First-principles data

According to DFT (r2SCAN), V_O near the Al$_{2}$O$_{3}$/InP(001) interface (In-terminated InP) (0.1 Å into the amorphous Al2O3 from interface 1, the upper cation-terminated (001) face of InP against Al2O3) (remark: one site in one model; a metastable level in HSE06; includes a wider rearrangement of the stack; the same calculation in HSE06 missed its lab check) has a transition level above valence band of InP (+1/0) of 0.01 eV.